Simulation summary

According to HSE12s, InAg2ScO4 (space group P-3m1, No. 164) has a calculated electronic band gap of 2.4 eV.
At the DFT-PBEsol level, Cd4Se3Te (space group R3m, No. 160) shows a calculated electronic band gap of 0.0 eV.
At the DFT-PBEsol level, NiCoMoSi3 (space group Pm, No. 6) shows a calculated electronic band gap of 0.0 eV.
At the DFT-r2SCAN level, the (110) surface of Cs2TcBr6 (space group Fm-3m) (11.1 Å film) shows a calculated electronic band gap of 0.0 eV.
According to DFT-HSE06, a film, in (010) orientation, of BiRh6Mg5 (about 13 Å thick ({110} on the underlying cubic axes), with Li for the outermost Mg) has a calculated electronic band gap of 0.0 eV.
At the DFT-HSE06 level, a (11-20) slab of Ni3CoFe2 (space group P-3m1, No. 164) (3.7 Å film) shows a calculated electronic band gap of 0.0 eV.
According to DFT-HSE06, ZnMgSSe (space group Cm, No. 8) has a calculated electronic band gap of 3.1 eV.
According to DFT-PBEsol, a (100) slab of VZn2O4 (space group C2/m, No. 12) (10.2 Å film) (remark: doubtful: the gap is so narrow that the bands may be crossed or inverted) has a calculated electronic band gap of 0.1 eV.
According to DFT-HSE06, AgNaF2 (space group R-3m, No. 166) has a calculated electronic band gap of 3.6 eV.
According to OFR2, AlRu2Lu3 (space group P4/mmm, No. 123) has a calculated electronic band gap of 0.0 eV.
At the r²SCAN+D3(BJ)-ATM level, a (001) slab of V (space group Pm-3n, No. 223) (11.2 Å film) shows a calculated electronic band gap of 0.0 eV. Experiment gives bulk V (Im-3m) a band gap of 0 eV (a metal, no gap).
At the LC-ωPBE level, Ge2TeSSe2 (space group P21, No. 4) shows a calculated electronic band gap of 6.1 eV.
At the DFT-r2SCAN level, Mn3FeB4 (space group Pm) shows a calculated electronic band gap of 0.0 eV.
At the DFT-PBEsol level, a (11-20) slab of NiCo3Ru2 (space group P3m1, No. 156) (6.5 Å film) shows a calculated electronic band gap of 0.0 eV.
According to DFT-HSE06, a (100) slab of Ag4Au3Mg2 (space group C2/m, No. 12) (8.7 Å film) has a calculated electronic band gap of 0.0 eV.
According to DFT-HSE06, KFeCl4 (space group P21/c) has a calculated electronic band gap of 3.7 eV.